- amorphous InGaZnO4 with 6.9 OH per nm², surface In atom (bonded to 4 O, and to I of the adsorbate; 0.7 Å below the adsorbate-free surface's top heavy atom) beside reacted SiH2I2 (split into SiH2 (on O), I (on Zn) and I (on In)), coverage 0.86 per nm²: r2SCAN ΔSCF on r2SCAN+rVV10 geometries (remark: its lab check passed, but had no case like this; one small patch, and a learned potential made the glass; the surface is metastable, as it has a lower form; other products may be lower) core-level In 3d5/2 binding-energy shift (relative to the substrate's own line) 0.75 eV, initial-state part of the In 3d5/2 shift (relative to the substrate's own line) 0.65 eV, final-state (screening) part of the In 3d5/2 shift (relative to the substrate's own line) 0.10 eV